Computed values

Al4NP2Sb (P-4m2) (-0.8% biaxial strain in the (110) plane) was studied in DFT (r2SCAN) (remark: without LO-TO splitting), where its highest zone-center phonon frequency equals 502 cm⁻¹.
TlAsF4 (C2) was studied in DFT (PBEsol) (remark: without LO-TO splitting), where its highest zone-center phonon frequency equals 593 cm⁻¹.
Within DFT (r2SCAN), Mg2SeTe (R3m) (remark: without LO-TO splitting) is found to have a highest zone-center phonon frequency of 303 cm⁻¹.
Within PET-OMat-S (machine-learned potential), Y3PSe2 (P-3m1) (remark: without LO-TO splitting) is found to have a highest zone-center phonon frequency of 296 cm⁻¹.
Within rVV10, Hf3Se2 (I4/mmm) (+1.5% [110] uniaxial strain, lateral dimensions fixed) (remark: without LO-TO splitting) is found to have a highest zone-center phonon frequency of 186 cm⁻¹.
Within MACE-MPA-0+D3(BJ) (machine-learned potential), Ge3Ga3Sb3SeS2 (P31m) (remark: without LO-TO splitting) is found to have a highest zone-center phonon frequency of 243 cm⁻¹.
Within GFN1-xTB (tight binding), SiGe7 (P-4m2) (-1% [110] uniaxial strain) (remark: without LO-TO splitting) is found to have a highest zone-center phonon frequency of 313 cm⁻¹.
CsNaSn2Sb2 (P-3m1) was studied in hybrid DFT (HSE06) (remark: without LO-TO splitting), where its highest zone-center phonon frequency equals 141 cm⁻¹.
Within DFT (PBEsol), TaNb2Si3C6 (P3m1) (remark: without LO-TO splitting) is found to have a highest zone-center phonon frequency of 795 cm⁻¹.
Within DFT (PBEsol), Ru6ZnSi (P4/mmm) (same cell size and shape as Fe6ZnSi) (remark: doubtful: it relaxed to a cell whose proportions differ from the given one's by over 8%; without LO-TO splitting) is found to have a highest zone-center phonon frequency of 425 cm⁻¹.
Within DFT (r2SCAN), RbCsPb2As2 (C2/m) (remark: without LO-TO splitting) is found to have a highest zone-center phonon frequency of 177 cm⁻¹.
Mg2Sc2Cu (I4/mmm) (-1.5% uniaxial strain along [100]) was studied in SevenNet-0 (machine-learned potential) (remark: without LO-TO splitting), where its highest zone-center phonon frequency equals 210 cm⁻¹.